Calculated properties

When the product complex for the gas-phase ligand-exchange reaction IrCl(CO)₃ + AlI₃ → IrI(CO)₃ + AlClI₂ (spin multiplicity 1) is calculated with PBE0-D3(BJ)//ωB97X-D3(BJ) (remark: not checked against measurements), the enthalpy minus the summed enthalpies of the isolated reactants, all at 298 K is -129.9 kJ/mol. We ran PW6B95-D3(BJ)//ωB97X-D3(BJ) on the pre-reaction complex for the gas-phase abstraction reaction RhCl₃ + GeH₃ → RhCl₂ + GeH₃Cl (spin multiplicity 2) (remark: not checked against measurements; a ground state's spin is unsure) and found that its enthalpy minus the summed enthalpies of the isolated reactants, all at 298 K is -247.3 kJ/mol. We ran PW6B95-D3(BJ)//ωB97X-D3(BJ) on the Al(CH$_3$)$_2$Cl···SiHCl reactant complex on the gas-phase insertion pathway to Al(SiHCl$_2$)(CH$_3$)$_2$ (singlet state) (remark: not checked against measurements) and found that its enthalpy minus the summed enthalpies of the isolated reactants, all at 298 K is -111.6 kJ/mol. When the reactant complex of the gas-phase ligand exchange WH(O)2Cl + BH3 → WH2(O)2 + BH2Cl (singlet) is calculated with PW6B95-D3(BJ)//ωB97X-D3(BJ) (remark: not checked against measurements), the enthalpy minus the summed enthalpies of the isolated reactants, all at 298 K is -142.6 kJ/mol.